DFT results

We ran HSE06 (relaxed in HSE06) on substitutional Cl at the O site in amorphous InGaZnO<sub>4</sub> (remark: a learned potential made the glass; not checked against measurements) and found that its std. dev. of ΔE<sub>r</sub> among sites (O vacancy filling, reactant ½Cl<sub>2</sub>, charge state 0 to +1, Fermi level at the CB minimum) is 0.56 eV and its std. dev. of ΔE<sub>r</sub> among sites (O vacancy filling, reactant ½Cl<sub>2</sub>, charge state +2 to +1, Fermi level at the CB minimum) is 0.55 eV.